Simulation summary

| compound | symmetry | system | method | remark | defect formation energy with EF halfway between the VBM and CBM [eV] |
|---|---|---|---|---|---|
| BiAl2Se4 | P4/nnc | O on Se's site, in the growth that favours it most | r²SCAN+rVV10 with HSE06 band edges | - | 1.45 |
| cubic ordered In0.25Al0.75As | P-43m, cubic | antisite As on the In sublattice (As_In), at the allowed chemical potentials that minimize its formation energy | r²SCAN with HSE06 band edges | - | 1.42 |
| tetragonal BeAl2SiN4 | I-42m, tetragonal | Si-site vacancy (V_Si), at the allowed chemical potentials that minimize its formation energy | r²SCAN with HSE06 band edges | - | 8.24 |
| Mg2C | Fm-3m | Li on Mg's site, in the growth that favours it most | r²SCAN with HSE06 band edges | - | 0.66 |
| orthorhombic AgBiSCl2 | Cmcm, orthorhombic | antisite S on the Cl sublattice (S_Cl), at the allowed chemical potentials that minimize its formation energy | r²SCAN with HSE06 band edges | - | 0.15 |
| BaGeF6 | R-3m | Y on Ba's site, in the growth that favours it most | r²SCAN with HSE06 band edges | - | 0.81 |
| orthorhombic LaOS | Cmce, orthorhombic | substitutional C impurity at the O site (C_O), at the allowed chemical potentials that minimize its formation energy | r²SCAN with HSE06 band edges | further charges may be stable | 6.43 |
| monoclinic Ta2O3(TeO3)2 | P21/c, monoclinic | substitutional Cl impurity at the O site (Cl_O), 4e (0.28, 0.07, 0.91), under optimal growth conditions for forming this defect | r²SCAN with HSE06 band edges | further charges may be stable | 0.38 |